Calculated properties

L12 NbRu₃ (-2.4% (001) biaxial strain, out-of-plane dimension fixed) was studied in PBEsol, where its lowest Γ-point phonon frequency excluding acoustic modes (imaginary reported as negative) equals 162.7 cm-1. Within r²SCAN, SnCdSi₂O₆ in C2/c (remark: doubtful) is found to have a direction-averaged hole mass mh (harmonic mean) of 1.452 m_e. ordered ZrS₀.₅Se₁.₅ in P3m1 was studied in GFN1-xTB (tight binding) (remark: doubtful: it relaxed to a cell whose proportions differ from the given one's by over 8%), where its bulk modulus B equals 42 GPa. YRu₄Al₈ in I4/mmm (with the lattice vectors of YFe₄Al₈) was studied in LDA, where its calculated energy band gap equals 0.00 eV.